| formula | symmetry | system | theory | energy of formation [eV] |
|---|---|---|---|---|
| monoclinic Cd₃SSe₂ | Cm | neutral selenium vacancy (VSe) (site 4 of 4), 24-atom cell, from the pure elements | DFT-PBEsol | 2.48 |